First-principles data

CrSnO$_{2}$ [P6$_{3}$/mmc, hexagonal]
functional: HSE06
remark: without LO-TO splitting
highest Γ-point phonon frequency: 607 cm⁻¹

SrPdIn [C2/m, monoclinic]
functional: HISS
theoretical bandgap energy: 0.00 eV

RbK3Po2 [P-4m2]
functional: r²SCAN+D3(BJ)-ATM
CBM effective mass: 0.27 m_e

HfNbMo$_{2}$N$_{4}$ [P3m1, trigonal]
functional: LDA
average volume per atom: 10.2 Å³ per atom